[HSE06] Al2S3 (R-3), Si_Al center (site 2 of 3), 1 in every 16 substituted: calculated maximum gap around the Fermi energy = 1.898 eV, calculated HOMO-LUMO gap = 0.458 eV, total spin magnetic moment of the cell = 1 μ_B, maximum spin magnetic moment on a single atom = 0.266 μ_B [observed: undoped Al2S3 (α, P61): band gap 4.1 eV (300 K)]
[r2SCAN] CaMgLa2 (P4/mmm), (110) surface, 5.7 Å film: average distance from each atom to its closest neighbor = 3.433 Å, extent of the slab's atomic coordinates along the surface normal = 3.999 Å, shortest interatomic contact = 3.357 Å
[rVV10] LiCdBO3 (P-1), (001)-oriented surface, film thickness 5.5 Å: conduction band minimum below the vacuum level = 3.28 eV
[PBEsol] V3P (I-4), (100) surface, 11.6 Å film: mean density of states in a window of roughly ±0.2 eV centred on EF = 0.896 states/eV per atom
[r²SCAN+SOC] Ga3Al3N4As2 (P3m1), neutral V_N center (site 4 of 4), 36-atom host supercell: mean density of states in a window of roughly ±0.4 eV centred on EF = 0.177 states/eV per atom
[HSE06] Mg2Ni3Si Laves phase: mean density of states in a window of roughly ±0.4 eV centred on EF = 0.268 states/eV per atom
[HSE06] Cd3Zn2S2Te3 (R3m), (11-20)-oriented surface, film thickness 8.5 Å: conduction band minimum below the vacuum level = 3.60 eV
[r2SCAN] Zr2Ti2VC5 (R-3m), neutral Va_V center, 40-atom simulation cell, with respect to the elemental phases: E_form = 6.98 eV
[HSEsol] Pb2HfRuO6 (I4/m), (100)-oriented surface, film thickness 8.5 Å: conduction band minimum below the vacuum level = 4.14 eV
[HSE06] MgFe2 (Fd-3m), Cu substituting for Mg, 1 in 8 (remark: doubtful: it includes the strain energy of another functional's geometry): substitutional energy = 0.19 eV
[r2SCAN] chalcopyrite CuInS2, Ca_Cu center, 1 in every 8 substituted: unit-cell parameter a = 5.609 Å, lattice constant c = 11.29 Å, mean dopant–neighbour distance over the 4 closest atoms = 2.667 Å, change in average atomic volume = 4.604 %
[AFQMC] SbSeBr (P3m1): energy of cohesion = 2.699 eV per atom
[r2SCAN] Ga3B5N4As4 (Cm), neutral As_Ga center (next to 2 N), 32-atom host supercell (remark: doubtful: the result may have an error that comes from the set-up or the analysis): mean radial shift ⟨Δr⟩ of the defect's first neighbours (negative if inward) = -0.060 Å
[r2SCAN] Li2Ba2ZrS5 (C2/m), (010)-oriented surface, film thickness 8.0 Å: ionisation energy = 5.00 eV
[HISS+SOC] MgCd2Se3 (C2/m), (110) surface, 11.2 Å film: calculated bandgap energy = 1.98 eV
[PBEsol] InGa4AlP6 (C2), Cd_In center, 1 in every 4 substituted (remark: doubtful): substitutional energy = 0.99 eV
[HSE06] WIr2Al8 (Immm), (001)-oriented surface, film thickness 16.5 Å: work function Φ = 4.85 eV
[LDA+U] TiS2 (I41/amd): calculated HOMO-LUMO gap = 0.000 eV
[r²SCAN+D3(BJ)] wurtzite MgTe, Sr_Mg center, 1 in every 24 substituted: calculated maximum gap around the Fermi energy = 3.147 eV, calculated HOMO-LUMO gap = 3.147 eV [observed: undoped MgTe (β, wurtzite, P63mc): band gap 3.49 eV (direct)]
[HSE06] La3Pt3Ge (P-1): calculated bandgap energy = 0.00 eV
[HSE06+D3] Te2O3F2 (P-1), 2D form, 2L: cleavage energy Ecl = 0.38 J/m²
[r²SCAN+SOC] Ta3NbC2N2 (P-6m2), neutral Nb vacancy, 32-atom cell, from the pure elements (remark: doubtful: it includes the strain energy of another functional's geometry): E_form = 4.42 eV
[r²SCAN+SOC] Zr3S (I-4), (100)-oriented surface, film thickness 10.7 Å (remark: doubtful: it includes the strain energy of another functional's geometry): surface formation energy = 1.74 J/m²
[PBEsol] Ca2NbN3 (C2/c): Debye temperature (elastic) = 489.2 K
[HSE06] Nb2Cu (I4/mcm), (101)-oriented surface, film thickness 9.5 Å: mean density of states in a window of roughly ±0.2 eV centred on EF = 0.809 states/eV per atom
[PBEsol+DMFT] Ca4Rh3H12 (Im-3m), O substituting for H (1-fold site), 1 in 24: largest long-lived d-shell local moment in the paramagnetic state = 0.079 μ_B, maximum instantaneous local moment of a d shell = 1.072 μ_B
[HSE06] RhCo3Ni2 (Pm): calculated bandgap energy = 0.00 eV
[MACE-MPA-0 (machine-learned potential)] ferroelectric LiTaO3 (R3c), Ba substituting for Ta, 1 in 8: substitutional energy = 9.55 eV
[r²SCANh] GaAl6As6Sb (R3m): calculated maximum gap around the Fermi energy = 1.124 eV, calculated HOMO-LUMO gap = 1.124 eV
[PBEsol] Ti2FePtSb2 (Fdd2), Si substituting for Sb, 1 in 8: substitutional energy = 0.16 eV
[r2SCAN] LaYSbO2 (I4mm), neutral La-on-Y antisite, 25-atom cell: mean radial shift ⟨Δr⟩ of the defect's first neighbours (negative if inward) = 0.036 Å, maximum change in position of a host atom = 0.127 Å
[r²SCAN+D3(BJ)] CaZnAsCl (R-3m), 2D form, 1L nanosheet: hole conductivity effective mass (directional harmonic mean) = 0.232 m₀